Computed values

Formula & Space group & Case & Functional & Remark & Result & experiment \\
\hline
amorphous-phase AlOF & - & ligand transfer F* + TiCl4 → Cl* + TiFCl3, which hands Cl to a top Al atom (originally bonded to 4 F and 2 O), 1.39 nm² cell & r²SCAN+rVV10 & this method missed its lab check on barriers; a higher saddle may lie on the way; a lower path may exist; one site of one small amorphous model; the barrier may be largely the molecule's release from another site; the starting site has a lower form & energy barrier from the adsorbed state 1.62 eV; TS energy relative to separated reactants 0.09 eV; Ea,rev (from the adsorbed products) 0.65 eV & - \\
polar orthorhombic (Pca21) ZrO₂ & - & (001) film at -3% biaxial strain, single domain, axis 1 the long one and 3 along the polarization as counted from fluorite & r²SCAN+rVV10 & not checked against measurements; functionals disagree widely & effective piezoelectric coefficient d33,f of a clamped film along the film normal -1.43 pm/V & - \\
gaseous TaS & - & name: tantalum monosulfide & ωB97X-D3(BJ) & a ground state's spin is unsure & Hirshfeld charge of the tantalum atom 0.26 e; Hirshfeld charge of the sulfur atom -0.26 e; Hirshfeld spin population on the Ta atom 1.05; Hirshfeld spin population on the S atom -0.05 & - \\
H₄P₂O₇ in aqueous solution & - & singlet, closed by a hydrogen bond from an acidic OH to another of its oxygens, protonated at phosphoryl O ×4; ligand, in any protonation state: pyrophosphate & ωB97M-V/SMD//B3LYP-D4 with no outer waters & - & highest occupied molecular orbital (HOMO) energy -11.688 eV; energy of the lowest unoccupied molecular orbital (which may be diffuse) 0.635 eV; continuum solvation free energy ΔG_solv -98.5 kJ mol⁻¹; total dipole μ_tot 9.70 D & - \\
180° domain wall on (110) in ferroelectric orthorhombic Pca2_1 Hf₀.₅Zr₀.₅O₂ with La substituted for Hf at the wall & - & with the tetragonal pattern reversed and the polar layers in register, cations ordered in planes that alternate along c, charge -1, defect at (0.5, 0.5, 0) of the non-polar parent's cell, one defect per 74 Å² of wall & r²SCAN+rVV10 & not checked against measurements; uncorrected for its images' field, which can attract the wall & binding energy of the defect to the domain wall, positive for attraction 0.369 eV; magnitude of ΔE between the domains on either side of the wall 0.000 eV & - \\
gaseous BF3(OH2)⁻ & - & doublet, in loosely held pieces, anion of: aquatrifluoroboron & ωB97X-D3(BJ) & - & Hirshfeld charge of the boron atom 0.16 e; min. signed Hirshfeld charge on one F atom -0.30 e; Hirshfeld charge of the most positive fluorine atom -0.29 e; Hirshfeld spin population on the B atom 0.02; Hirshfeld atomic spin population of each F 0.00 & - \\
SiO2 on Si(110) (model 2) & - & O atom (bonded to 2 Si at 1.61 to 1.62 Å with an angle of 122°; 3.3 Å from the defect's centre; 0.5 Å into the amorphous SiO2 from the interface) at a Si dangling bond (backed by three Si, a centre of the Pb family) (charge 0; spin moment 1 μB; 2.2 Å into the Si from the interface) in a stack & PBEsol ΔSCF on HSE06 geometries & atoms' shifts narrowly missed their lab check; one small model of the interface; the mean of any spin-split line & ΔBE (O 1s, same atom, with defect minus without) -0.05 eV & - \\
amorphous Al₂O₃ film surface with an areal OH density of 7.2/nm² & - & reaction Si(nPr)Cl3 → Si(nPr)Cl2* + Cl* (Si(nPr)Cl3 = trichloro(propyl)silane), 1.11 nm² cell & HSE06-D3(BJ)//r²SCAN+rVV10 & r2SCAN+rVV10 missed its lab check on barriers; one patch of a glass that a learned potential made; the slab has a lower form & TS energy relative to separated reactants -0.14 eV & - \\
clean W(110) surface & - & reaction [C5H7O2]* + Mo(CO)6 → [C5H7O2]Mo(CO)5* + CO at a full inhibitor layer of acetylacetone (enol) (bound by Hacac → C5H7O2* + ½ H2; 2.7 per nm²), 1.48 nm² cell & rev-vdW-DF2//r²SCAN+rVV10 & not checked against measurements & TS energy relative to separated reactants 1.76 eV; reaction barrier from the adsorbed state 2.08 eV; reaction energy to the adsorbed products, relative to the separated reactants 1.18 eV; ΔEr for non-interacting reactants going to non-interacting products 1.18 eV & - \\
wurtzite-structure AlN containing 8.33 at.% calcium and 8.33 at.% hafnium relative to total cations & - & (0001) film at -3% biaxial strain, one quasi-random Al40Ca4Hf4N48 cell, single domain & LDA & not checked against measurements & e33 1.18 C m⁻²; e31 -0.79 C m⁻²; e15 -0.63 C m⁻²; piezoelectric stress constant e31,f of a clamped thin film -1.22 C m⁻² & - \\
isolated neutral Pt–Hg diatomic system & - & lowest electronic state found, relative to the separate atoms & scalar-relativistic CCSD(T) & not checked against measurements; lacks spin-orbit coupling, which matters here & pair interaction energy at an interatomic distance of 1.2 Å 152.1 eV; pair interaction energy at an interatomic distance of 1.3 Å 98.88 eV; pair interaction energy at an interatomic distance of 1.4 Å 64.12 eV; pair interaction energy at an interatomic distance of 1.5 Å 41.32 eV; pair interaction energy at an interatomic distance of 1.6 Å 26.27 eV; pair interaction energy at an interatomic distance of 1.8 Å 9.779 eV & - \\
the 180° domain wall on (31-40) in wurtzite ZnS & - & an IDB* with a kink every 3½ cells, whose step moves those kinks & HSE06 on r²SCAN+rVV10 geometries & not checked against measurements; small changes of the gap are unreliable & computed bandgap energy (of a single domain, on the supercell's k-mesh) 3.35 eV; computed bandgap energy (with the walls, on the supercell's k-mesh) 3.39 eV; valence band maximum referenced to the monodomain VBM 0.00 eV; conduction band offset relative to a single domain 0.03 eV & - \\
amorphous oxide with a metal composition of In:Ga:Zn = 1:1:2 & - & O atom (bonded to 1 Ga and 2 Zn; 3.13 Å from the defect) at interstitial H (charge -1; as a hydroxyl; nearest metals Zn at 2.6 Å, Zn at 2.6 Å, Ga at 2.6 Å, Ga at 2.6 Å and In at 2.9 Å) & r2SCAN & such values missed their lab check; a learned potential made the glass; metals trap two of the electrons, and in HSE06 such forms are almost never as stable as charge +1; includes a lasting rearrangement of the glass & C_Q(¹⁷O) 4.94 MHz; electric-field-gradient (EFG) asymmetry η 0.38 & - \\
orthorhombic TaNiP₂ & Pnma, no. 62 & r2SCAN structure, axes b < a < c & HSE06 + Boltzmann transport with a constant mean free path & the same calculation in r2SCAN missed its lab check & ordinary low-field Hall coefficient RH for B ∥ a at 295 K (negative for electrons) 12.2 ×10⁻¹⁰ m³/C; low-field Hall coefficient R0 for H ∥ b at T = 295 K 4.13 ×10⁻¹⁰ m³/C; RH (ordinary, B → 0, B ∥ c, T = 295 K, negative if electron-like) 1.69 ×10⁻¹⁰ m³/C; orientation-averaged normal Hall coefficient at 295 K (low field, negative for n-type conduction) 6.00 ×10⁻¹⁰ m³/C & - \\
the reaction Ti(N(CH3)2)2Cl2* + Si* → Ti(N(CH3)2)2Cl* + SiCl* on Si-terminated C54-TiSi2(111) & - & - & optB88-vdW//rev-vdW-DF2 & this method puts whole depositions too far uphill; the surface itself rearranges & reaction energy relative to isolated adsorbed species, without coadsorbate interactions 0.57 eV & - \\
Mo(NH)F4 adsorbed on Mo/N-terminated β-Mo2N(001) & - & - & rev-vdW-DF2 & this method missed its lab check & energy of formation from Mo(s), HF(g), NH₃(g) and H₂(g) -5.75 eV & - \\
hydroxylated m-HfO₂(-111) slab with 2.3 singly coordinated and 2.3 bridge-bonded OH groups per nm² of surface & - & N atom (bonded to 2 C and Hf, and to Hf of the surface) of intact adsorbed HfCp(NMe2)3, coverage 0.76 per nm² & r²SCAN ΔSCF on r²SCAN+rVV10 geometries & its lab check passed, but had no case like this & N 1s binding energy (referenced to the vacuum level of the adsorbate-free surface, calibrated to one measured line) 403.55 eV & - \\
aqueous reaction with reactants Si(CH₃)(OSiH₃)₃ and H₂O₂ and products Si(CH₃)(OOH)(OSiH₃)₂ and SiH₃(OH) & - & undissociated molecules at 1 mol/L in pure water, no explicit solvent & r²SCAN-D4/SMD//B3LYP-D4 & checked against only a few measurements & Gibbs free energy of reaction at 25 °C 25.3 kJ mol⁻¹ & - \\
an adlayer of atomic F on Al/Co-terminated CoAl(110) & - & 0.91 nm² cell & RPBE//rev-vdW-DF2 & not checked against measurements & mean energy of formation per adsorbate from F₂(g) at 1.1 per nm² -3.21 eV; mean energy of formation per adsorbate from F₂(g) at 4.4 per nm² -3.35 eV; mean energy of formation per adsorbate from F₂(g) at 8.8 per nm² -3.33 eV & - \\
substrate-free ultrathin film of anatase-type TiO₂ (parent space group I41/amd, (101) orientation, 2 cation layers) & - & bare & r²SCAN+rVV10 & not checked against measurements & average cation Bader charge in cation layer 1 from the surface (averaged over both surfaces) 2.30 e & - \\
wurtzite-structure AlN containing 12.5 at.% zinc and 4.17 at.% tungsten relative to total cations & - & stress-free, one quasi-random Al40Zn6W2N48 cell, single domain & r2SCAN & not checked against measurements & e33 1.49 C m⁻²; e31 -0.53 C m⁻²; e15 -0.27 C m⁻²; piezoelectric stress constant e31,f of a clamped thin film -1.02 C m⁻² & - \\
am-InGaZnO₄ with a surface OH concentration of 6.9 per nm² & - & C atom (in a molecule with no bond to the surface; bonded to 3 H and C; one of 2 alike) of intact adsorbed Ru(EtCp)2, coverage 0.86 per nm² & r²SCAN on r²SCAN+rVV10 geometries & one small patch, and a learned potential made the glass; the surface is metastable, as it has a lower form & ground-state QTAIM charge of C -0.05 e; Q_Bader of C (final state, incl. core-hole charge) -1.12 e; extra electrons in the adsorbate's Bader volumes with the core hole relative to the ground state (overestimate of charge transfer) 0.07; CLS_max − CLS_min for C 1s over like atoms (initial state) 0.05 eV & - \\
O vacancy near the interface of m-HfO₂(001) on a-SiO₂ & - & 1.5 Å into the monoclinic HfO2 from interface 1, total charge 0, reaction: the O vacancy + H2 → 2 H on its cations & HSE06 & one path at one site in one model; the H2 is bound to the site; the start is hardly a minimum; not checked against measurements & forward energy barrier 0.01 eV; energy of the final state relative to the initial state -1.37 eV & - \\
bare RuAl(110) & - & surface Al atom (bonded to 6 Ru and 3 Al, and to 2 C of the adsorbate; 0.3 Å below the adsorbate-free surface's top heavy atom) beside reacted HfCp(NMe2)3 (split into C11H22HfN3 (on Al and Ru) and H (on Ru)), coverage 1.00 per nm² & PBEsol ΔSCF on r²SCAN+rVV10 geometries & its lab check passed, but had no case like this; its calibration, in a metal, may not carry over; other products may be lower & binding energy Eb of the aluminum 2p3/2 level with respect to the Fermi energy after calibration to one experimental line 71.97 eV & - \\
an isolated pair of neutral Cr and Re atoms & - & lowest electronic state found, head-on collision, by centre-of-mass energy & scalar-relativistic CCSD(T) & not checked against measurements; lacks spin-orbit coupling, which matters here; less sure, as one determinant describes the pair poorly & closest-approach distance at 1 eV 1.658 Å; closest-approach distance at 3 eV 1.560 Å & - \\
gas-phase reaction e + CrBr → Cr⁺ + Br + 2e & - & - & CCSD(T)//ωB97X-D3(BJ) & not checked against measurements; includes a large, rough spin-orbit shift & thermodynamic energy threshold E_thr at 0 K 10.09 eV & - \\
β-trisilicon tetranitride & P6₃/m, no. 176 & Hᵢ-B_Si associate, in its lowest form at each charge & HSE06 & the pair may not be bound; not checked against measurements & lowest diagonal component of the elastic dipole tensor in its principal axes, for charge state -2 and a Fermi level at the valence band edge (positive if it swells the crystal) -8.1 eV; middle of the three eigenvalues of the elastic dipole P, charge state q = -2, Fermi level pinned at the VBM, P > 0 for expansion -0.9 eV; largest eigenvalue of the defect force-dipole tensor at charge -2, with the Fermi level at the valence band edge (positive when the defect expands the lattice) 6.3 eV & - \\
gaseous AsMe2 & - & name: dimethylarsenic & ωB97X-D3(BJ) & - & zero-point vibrational energy 1.994 eV & - \\
tetragonal LuAu₂ & I4/mmm, no. 139 & - & PBEsol & - & lattice parameter along the a axis 3.615 Å; length of lattice vector c 8.847 Å & a = 3.623, c = 8.875 Å (MoSi2 type) \\
(2×1)-reconstructed Si(100) surface with one Si–NH₂ and one Si–H per dimer, all Si–NH₂ on the same side of the row & - & O atom (in H2O, which has no bond to the surface; bonded to 2 H; accepting an H bond from N, donating an H bond to N) of reacted H2O2 (split into H2O (with no bond to the surface) and O (on Si)), coverage 0.85 per nm² & r²SCAN ΔSCF on r²SCAN+rVV10 geometries & other products may be lower & O 1s binding energy (referenced to the vacuum level of the adsorbate-free surface, calibrated to one measured line) 536.52 eV & - \\
rock salt AlN with Ca on 8.33% of the cation sites and Ta on 4.17% of the cation sites & - & stress-free, one quasi-random Al42Ca4Ta2N48 cell & PBEsol & the same calculation in HSE06 missed its lab check & computed bandgap energy (counting any defect levels) 1.68 eV & - \\
bare Rh(111) & - & Cl atom (bonded to Ti, and to 2 Rh of the surface; one of 2 alike) of intact adsorbed TiCl4, coverage 1.01 per nm² & PBEsol ΔSCF on r²SCAN+rVV10 geometries & its lab check passed, but had no case like this & binding energy Eb of the chlorine 2p3/2 level with respect to the Fermi energy after calibration to one experimental line 198.76 eV & - \\